a model fitted to full electron-phonon transport (PBEsol, on bands fitted to HSE06's) run on Rb3KAu3Br (R-3m), carriers: holes finished: p-type PF_max (averaged over directions, model fitted to full electron-phonon matrix elements) = 2.9 μW/(cm K²)
a model fitted to full electron-phonon transport (PBEsol, on bands fitted to HSE06's, with spin-orbit coupling) run on 3C-SiC (F-43m, #216), carriers: holes finished: p-type PF_max (averaged over directions, model fitted to full electron-phonon matrix elements) = 110 μW/(cm K²)
a model fitted to full electron-phonon transport (PBEsol, on bands fitted to HSE06's, with spin-orbit coupling) run on trigonal InAl2Sb3 (P3m1, #156), carriers: holes finished: p-type PF_max (averaged over directions, model fitted to full electron-phonon matrix elements) = 16 μW/(cm K²)
a model fitted to full electron-phonon transport (PBEsol, on bands fitted to HSE06's, with spin-orbit coupling) run on chalcopyrite CuAlTe2 finished: p-type PF_max (averaged over directions, model fitted to full electron-phonon matrix elements) = 20 μW/(cm K²)
a model fitted to full electron-phonon transport (PBEsol, on bands fitted to HSE06's, with spin-orbit coupling) run on trigonal AgScSe2 (P-3m1, #164), carriers: holes finished: p-type PF_max (averaged over directions, model fitted to full electron-phonon matrix elements) = 4.0 μW/(cm K²)
a model fitted to full electron-phonon transport (PBEsol, on bands fitted to HSE06's, with spin-orbit coupling) run on tetragonal Bi2O2Se (I4/mmm, #139) finished: p-type PF_max (averaged over directions, model fitted to full electron-phonon matrix elements) = 15 μW/(cm K²)
a model fitted to full electron-phonon transport (PBEsol, on bands fitted to HSE06's) run on 2H-MoSe2 finished: p-type PF_max (averaged over directions, model fitted to full electron-phonon matrix elements) = 16 μW/(cm K²)
a model fitted to full electron-phonon transport (PBEsol, on bands fitted to HSE06's, with spin-orbit coupling) run on ZrPtSn (F-43m), carriers: holes finished: p-type PF_max (averaged over directions, model fitted to full electron-phonon matrix elements) = 31 μW/(cm K²)
a model fitted to full electron-phonon transport (PBEsol, on bands fitted to HSE06's, with spin-orbit coupling) run on YAgS2 (P3m1), carriers: holes finished: p-type PF_max (averaged over directions, model fitted to full electron-phonon matrix elements) = 9.2 μW/(cm K²)
a model fitted to full electron-phonon transport (PBEsol, on bands fitted to HSE06's, with spin-orbit coupling) run on tetragonal Bi2OS2 (P4/nmm, #129), carriers: holes finished: p-type PF_max (averaged over directions, model fitted to full electron-phonon matrix elements) = 21 μW/(cm K²)
a model fitted to full electron-phonon transport (PBEsol, on bands fitted to HSE06's) run on 2H-MoS2 (P63/mmc), carriers: holes finished: p-type PF_max (averaged over directions, model fitted to full electron-phonon matrix elements) = 28 μW/(cm K²)
a model fitted to full electron-phonon transport (PBEsol, on bands fitted to HSE06's, with spin-orbit coupling) run on trigonal Ga2AlP3 (P3m1, #156) finished: p-type PF_max (averaged over directions, model fitted to full electron-phonon matrix elements) = 26 μW/(cm K²)